Calculated properties

When the (0001) surface of Fe2Co3 (R-3m) (4.0 Å film) is calculated with LDA, the DOS within ~0.2 eV of E_F is 1.317 states/eV per atom, the spin polarization near the Fermi level is -62.19 %, the largest local magnetic moment (spin contribution) is 2.575 μ_B, the magneto-crystalline anisotropy energy per atom (positive values indicate an easy axis) is 0.108 meV per atom and the orbital magnetic moment of the most magnetic element is 0.056 μ_B. We ran r2SCAN+rVV10 on a hexagonal Al₅Si(101̄0) slab (P6̄2m, #189) (4.2 Å film) (remark: doubtful) and found that its DOS within ~0.2 eV of E_F is 0.471 states/eV per atom. When a slab cut parallel to the (100) plane of CaPdBi (about 11 Å thick (on the ordered crystal's own axes), with Sb for the outermost Bi) is calculated with HSE06, the DOS within ~0.2 eV of E_F is 0.270 states/eV per atom. When a monoclinic Fe₂Co₃Ni₄(001) slab (C2/m, #12) (10.5 Å film) is calculated with HISS (remark: doubtful: the run may have ended in a false, metastable or unconverged electronic or spin state), the DOS within ~0.2 eV of E_F is 0.213 states/eV per atom, the spin polarization near the Fermi level is 22.37 % and the largest local magnetic moment (spin contribution) is 3.322 μ_B. When a monoclinic TiMo₈(100) slab (C2/m, #12) (12.0 Å film) is calculated with SG4, the DOS within ~0.2 eV of E_F is 0.647 states/eV per atom. When a tetragonal Ga₆Sn(101) slab (P4/nbm, #125) (11.8 Å film) is calculated with PBEsol (remark: doubtful), the DOS within ~0.2 eV of E_F is 0.383 states/eV per atom. When the (010) surface of Sc6SiS5 (C2/m) (5.5 Å film) is calculated with HSE06, the DOS within ~0.2 eV of E_F is 0.278 states/eV per atom. When a slab cut parallel to the (110) plane of NbPt₄Pd₂ (about 11 Å thick (on the ordered crystal's own axes), with Ni for the outermost Pd) is calculated with r2SCAN, the DOS within ~0.2 eV of E_F is 0.785 states/eV per atom. We ran PBEsol on the (010) surface of Zr2FeSi2 (C2/m) (5.8 Å film) and found that its DOS within ~0.2 eV of E_F is 0.955 states/eV per atom, its spin polarization near the Fermi level is -9.77 % and its largest local magnetic moment (spin contribution) is 1.623 μ_B. We ran r2SCAN+SOC on a tetragonal HfAg(001) slab (P4/nmm, #129) (13.1 Å film) and found that its DOS within ~0.2 eV of E_F is 0.848 states/eV per atom. When the (110) surface of WNi2Cu (P4/mmm) (5.6 Å film) is calculated with LDA, the DOS within ~0.2 eV of E_F is 0.612 states/eV per atom. We ran PBEsol on the (110) surface of BaCa4Zn (P4/mmm) (5.4 Å film) (remark: doubtful) and found that its DOS within ~0.2 eV of E_F is 1.241 states/eV per atom. We ran r2SCAN on an orthorhombic Sc₃Mn₂PdGe₃(010) slab (Amm2, #38) (22.5 Å film) (remark: not the ground state) and found that its DOS within ~0.2 eV of E_F is 0.431 states/eV per atom, its spin polarization near the Fermi level is 15.91 % and its largest local magnetic moment (spin contribution) is 4.110 μ_B. When a slab cut parallel to the (101̄0) plane of ZrAuIn (about 12 Å thick (on the ordered crystal's own axes)) is calculated with r2SCAN, the DOS within ~0.2 eV of E_F is 0.705 states/eV per atom. We ran rVV10 on a sheet of ScIBr (P21/m) (4 layers) (remark: doubtful: the cells may differ in a second way, such as a distortion that only some of them made, so their differences needn't come from the stated change) and found that its DOS within ~0.2 eV of E_F is 0.755 states/eV per atom. When an orthorhombic RuNi₅(010) slab (Pmmn, #59) (11.2 Å film) is calculated with PBEsol, the DOS within ~0.2 eV of E_F is 1.746 states/eV per atom, the spin polarization near the Fermi level is -9.55 % and the largest local magnetic moment (spin contribution) is 0.486 μ_B. When a slab cut parallel to the (001) plane of VPt₃ (about 9 Å thick ({0001} on the underlying hexagonal axes), with Rh for the outermost Pt) is calculated with HSE06, the DOS within ~0.2 eV of E_F is 0.743 states/eV per atom. When a tetragonal Ba₂Cd(110) slab (I4/mmm, #139) (14.8 Å film) is calculated with LDA, the DOS within ~0.2 eV of E_F is 1.185 states/eV per atom. When the (100) surface of LaIrPtSi2 (P4/nmm) (4.2 Å film) is calculated with vdW-DF-cx, the DOS within ~0.2 eV of E_F is 0.859 states/eV per atom. When a monoclinic AuAg₂Sn₄(001) slab (C2/m, #12) (5.5 Å film) is calculated with r2SCAN (remark: doubtful), the DOS within ~0.2 eV of E_F is 0.409 states/eV per atom. We ran PBEsol on a tetragonal Ta₄MoC₄(100) slab (I4/m, #87) (13.8 Å film) and found that its DOS within ~0.2 eV of E_F is 0.378 states/eV per atom. When an orthorhombic BaRh₂In₅(010) slab (Immm, #71) (11.7 Å film) is calculated with PBEsol, the DOS within ~0.2 eV of E_F is 0.638 states/eV per atom. We ran r2SCAN on rhombohedral TiTe₂ (R3̄m, #166) and found that its DOS within ~0.2 eV of E_F is 0.412 states/eV per atom and its mean Fermi speed is 4.042 10⁵ m/s. We ran r2SCAN on the (110) surface of FeCo4 (I4/m) (13.2 Å film) and found that its DOS within ~0.2 eV of E_F is 0.790 states/eV per atom, its spin polarization near the Fermi level is -66.52 % and its largest local magnetic moment (spin contribution) is 2.994 μ_B.